DFT results

With r2SCAN ΔSCF, we obtain for nitrogen incorporated on the selenium sublattice neighboring nitrogen incorporated on the selenium sublattice in 2H-WSe2 (2H polytype, at the measured lattice, charge 0, atom: W with 2 N at 2.00 Å and 4 Se at 2.56 to 2.59 Å, 2.0 Å from the defect) (remark: such values missed their lab check, which had only other elements) a change in tungsten 4f binding energy from its perfect-crystal value of 0.37 eV, an initial-state term of ΔEB(W 4f) (defective minus perfect crystal) of 0.34 eV and a core-hole screening component of the tungsten 4f XPS chemical shift vs. the defect-free crystal of 0.03 eV.